First-principles data

Calculations on substitutional Pt on the Zn site (PtZn) in ZnO (N↑ − N↓ equivalent to 1 μB at q = +1 and 0 μB at q = 0) with r2SCAN + one-dimensional multiphonon theory with HSE06 coupling (remark: the spin is unsure; from an extrapolated curve; such values missed their lab check badly, and real capture can be far faster) yield a direct nonradiative multiphonon hole capture cross section at T = 300 K, initial charge state 0 of 1.2e-16 cm². Calculations on the Si–vacancy complex (SiHf–VO) in HfZrO4 (Pc) (at an O site coordinated by 2 Hf and 1 Zr (mean distance 2.11 Å), magnetic moment 0 μB in charge state +2 and 1 μB in charge state +1) with HSE06 + one-dimensional multiphonon theory (remark: one charge is never the lowest (negative U); from an extrapolated curve; near or past the s-wave limit, so it only shows fast capture; such values missed their lab check badly, and real capture can be far faster) yield an electron capture cross-section σn at 300 K via direct multiphonon emission, defect charge q = +2 before capture of 4e-13 cm², an electron capture cross-section σn at 150 K via direct multiphonon emission, defect charge q = +2 before capture of 7.3e-13 cm², an electron capture cross-section σn at 450 K via direct multiphonon emission, defect charge q = +2 before capture of 2.8e-13 cm², a nonradiative electron capture coefficient at 300 K, direct multiphonon emission, for a center initially in charge state +2 of 3.5e-06 cm³/s and an Ea of the electron capture cross section around 300 K, defect initially in charge state +2 of -0.02 eV. With r2SCAN + one-dimensional multiphonon theory with HSE06 coupling, we obtain for the Y–vacancy complex (YAl–VO) in α-Al2O3 (R-3c) (net magnetization 0 μB (q = +2), 1 μB (q = +1), metastable geometry for q = +1) (remark: other routes probably dominate; such values missed their lab check badly, and real capture can be far faster) an electron capture cross-section σn at 300 K via direct multiphonon emission, defect charge q = +2 before capture of 5.9e-23 cm². With r2SCAN + one-dimensional multiphonon theory with HSE06 coupling, we obtain for the O–H complex (O_C–H_i) in 4H-SiC (P63mc) (C k-site, spin moment 0 μB at q = +1, 1 μB at q = 0, not the ground-state structure at q = +1 but a metastable one) (remark: from an extrapolated curve; near or past the s-wave limit, so it only shows fast capture; such values missed their lab check badly, and real capture can be far faster) an electron capture cross-section σn at 300 K via direct multiphonon emission, defect charge q = +1 before capture of 1.3e-13 cm². With HISS + one-dimensional multiphonon theory with HSE06 coupling, we obtain for the Be–F complex (BeGa–FN) in GaN (N↑ − N↓ equivalent to 1 μB at q = 0 and 0 μB at q = -1) (remark: one charge is never the lowest (negative U); such values missed their lab check badly, and real capture can be far faster) an electron capture cross-section σn at 300 K via direct multiphonon emission, defect charge q = 0 before capture of 1.5e-13 cm². Calculations on the La–Zr complex (LaHf–ZrHf) in m-HfO2 (N↑ − N↓ equivalent to 1 μB at q = 0 and 0 μB at q = -1) with r2SCAN + one-dimensional multiphonon theory with HSE06 coupling (remark: the host also self-traps holes; from an extrapolated curve; such values missed their lab check badly, and real capture can be far faster) yield a direct nonradiative multiphonon hole capture cross section at T = 300 K, initial charge state -1 of 1.8e-15 cm². With DD-r2SCAN + one-dimensional multiphonon theory with HSE06 coupling, we obtain for the Al–Ga complex (AlSi–GaSi) in Si (N↑ − N↓ equivalent to 1 μB at q = -1 and 0 μB at q = -2) (remark: the pair isn't bound at some charges; such values missed their lab check badly, and real capture can be far faster) an electron capture cross-section σn at 300 K via direct multiphonon emission, defect charge q = -1 before capture of 9.9e-18 cm². With DD-r2SCAN + one-dimensional multiphonon theory with HSE06 coupling, we obtain for the N–vacancy complex (NO–VO) in β-Ga2O3 (O sites: CN = 4 to Ga, d_avg = 2.01 Å, and CN = 4 to Ga, d_avg = 2.01 Å, M = 1 μB (q = +2), 0 μB (q = +1), metastable at q = +2) (remark: other routes probably dominate; depends on where the coupling is taken; such values missed their lab check badly, and real capture can be far faster) an electron capture cross-section σn at 300 K via direct multiphonon emission, defect charge q = +2 before capture of 6.5e-22 cm². With HSE06 + one-dimensional multiphonon theory, we obtain for substitutional K on the Al site (KAl) in AlN (N↑ − N↓ equivalent to 0 μB at q = 0 and 1 μB at q = -1) (remark: the spin is unsure; may be a broken-symmetry spin state; the carrier changes its orbital on the way; from an extrapolated curve; other routes probably dominate; depends on where the coupling is taken; such values missed their lab check badly, and real capture can be far faster) a direct nonradiative multiphonon hole capture cross section at T = 300 K, initial charge state -1 of 7.5e-16 cm², a direct nonradiative multiphonon hole capture cross section at T = 150 K, initial charge state -1 of 8.1e-16 cm², a direct nonradiative multiphonon hole capture cross section at T = 450 K, initial charge state -1 of 9.9e-16 cm², a Cp (300 K, direct multiphonon capture, defect charge q = -1 before capture) of 7e-09 cm³/s and an Ea(σp) near 300 K, q = -1 before capture of 0.01 eV. With DD-r2SCAN + one-dimensional multiphonon theory with HSE06 coupling, we obtain for substitutional Pd on the Ti site (PdTi) in rutile (TiO2) (N↑ − N↓ equivalent to 0 μB at q = 0 and 1 μB at q = -1) (remark: depends on the cell's size; the host also self-traps holes; other routes probably dominate; such values missed their lab check badly, and real capture can be far faster) a direct nonradiative multiphonon hole capture cross section at T = 300 K, initial charge state -1 of 6.2e-21 cm². With r2SCAN + one-dimensional multiphonon theory with HSE06 coupling, we obtain for Li on Zn's site next to N on O's site in InGaZnO4 (P2/m) (with its cations ordered, on the O site with 2 Ga + 2 Zn neighbours at a mean 2.03 Å, net spin 1 μB at charge -1 and 0 μB at charge -2) (remark: the pair isn't bound at some charges; one charge would lose its carrier to a band; from an extrapolated curve; other routes probably dominate; depends on where the coupling is taken; such values missed their lab check badly, and real capture can be far faster) a direct nonradiative multiphonon hole capture cross section at T = 300 K, initial charge state -2 of 2.8e-15 cm².